First-principles data

Formula, Space group, System, Functional, Remark, Result, expt.
ordered PbSe0.25S0.75, "Pm-3m, No. 221", under biaxial strain of +1.2% in the (001) plane, GGA-PBE, -, mass per unit volume 7.316 g/cm^3; average nearest-neighbor distance 3.024 Å; shortest center-to-vertex distance in the Se coordination polyhedron 3.024 Å; maximum first-shell Se–neighbour separation r_max 3.069 Å; strain perpendicular to the (001) plane -0.260 %, -
NiFe, "C2/m, No. 12", uniaxial strain ε = -1.6% along [001], GGA-PBE, -, lattice constant a 8.366 Å; unit cell dimension b 2.536 Å; unit-cell edge length c 4.322 Å; mass per unit volume 8.437 g/cm^3; average nearest-neighbor distance 2.467 Å; shortest center-to-vertex distance in the Ni coordination polyhedron 2.467 Å, "unstrained NiFe (tetrataenite, P4/mmm): density 8.28 g/cm³"
wurtzite GaN, "P63mc, No. 186", -, HSE06@PBE, -, calculated minimum direct energy gap 2.927 eV, "band gap 3.44 eV (2H, direct)"
L12 PtNi3, "Pm-3m, No. 221", at 4 GPa, GGA-PBE, without LO-TO splitting, highest optical phonon frequency at Γ 259 cm-1, -